First-principles data

We ran PBEsol ΔSCF on r²SCAN geometries on the Be(Ga)–Si(Ga) center in ZB gallium arsenide (charge 0, atom: Si with 4 As at 2.39 to 2.41 Å, part of the defect) (remark: such values missed their lab check; one k-point can split like atoms by about 0.3 eV; the frozen core may make Si's shifts 10 to 20% too large; less sure, as charge may have moved towards the hole) and found that its Si 2p core-level binding energy shift relative to substitutional Si on the Ga site in charge state +1 is -0.25 eV.

We ran rev-vdW-DF2 + harmonic transition-state theory on fluorine ingress at the Co/Si-terminated (110) face of CoSi2 (9.9 at./nm² of adsorbed F (8 per simulation cell), surface-to-subsurface migration of the weakest-bound atom between its most stable sites, final depth up to 2.15 Å, others as surface spectators) (remark: not checked against measurements; the shallow and deep sites lie at nearly one depth; the layer reconstructs the surface, and other reconstructions may be lower; metastable, as a structure with a displaced host atom lies lower; the saddle leads to a state with another adatom moved) and found that its common logarithm of the first-order rate constant (s⁻¹) at 200 °C is -22.4, its common logarithm of the first-order rate constant (s⁻¹) at 300 °C is -16.4 and its common logarithm of the first-order rate constant (s⁻¹) at 400 °C is -12.1.